| crystal | symmetry | method | bulk modulus B [GPa] |
|---|---|---|---|
| tetragonal Sc2CuSb4 (scandium copper antimonide) | P-4m2 | r2SCAN+rVV10 | 79 |
| NaCuS2 | P21/c | r2SCAN+rVV10 | 42 |
| trigonal LiScTeSe | P3m1 | r2SCAN+rVV10 | 42 |
| orthorhombic Dy-Ag-Al compound DyAg7Al5 | Imm2 | r2SCAN | 101 |
| rhombohedral Sr2NiSi (strontium nickel silicide) | R3m | r2SCAN | 24 |
| hexagonal TiCrAs (titanium chromium arsenide) | P-62m | r2SCAN | 118 |
| trigonal ordered In0.5Ga0.5Se0.5S0.5 | P-3m1 | r2SCAN+rVV10 | 32 |
| orthorhombic HfZr2N (hafnium zirconium nitride) | Cmc2_1 | r2SCAN | 139 |
| Sb3TeSe2 | P-3m1 | r2SCAN+D4 | 32 |
| tetragonal La-Mg-Al compound La3MgAl2 | P4/mmm | r2SCAN | 44 |
| orthorhombic CuCrHfSe4 (copper chromium hafnium selenide) | Imma | r2SCAN | 77 |
| tetragonal PtCdSi (platinum cadmium silicide) | P4/nmm | r2SCAN | 123 |
| monoclinic Y-Fe-Al compound Y4Fe3Al16 | Pm | r2SCAN | 86 |
| orthorhombic Ca2Zn5Si (calcium zinc silicide) | Amm2 | r2SCAN | 61 |
| triclinic (NO2)8Ir(AsF6)7F6 | P-1 | r2SCAN+rVV10 | 21 |
| Dy3Ni4Sn4 | Immm | r2SCAN | 103 |
| triclinic Mg-Cd-In compound Mg3Cd2In6 | P-1 | r2SCAN+rVV10 | 40 |
| triclinic Mn5Fe4O12 (manganese iron oxide) | P-1 | r2SCAN+U | 167 |
| NiIr2 | Immm | r2SCAN | 330 |
| hexagonal Cr-Ni-Sn compound CrNi6Sn | P-6m2 | r2SCAN | 181 |
| orthorhombic Ba3Ga2N4 (barium gallium nitride) | Pnna | r2SCAN+rVV10 | 84 |
| tetragonal HfNbSb (hafnium niobium antimonide) | I4/mmm | r2SCAN | 135 |
| tetragonal Hf2NbGe2 (hafnium niobium germanide) | P4/mbm | r2SCAN | 159 |
| NiIrSi2 | Pmc21 | r2SCAN | 202 |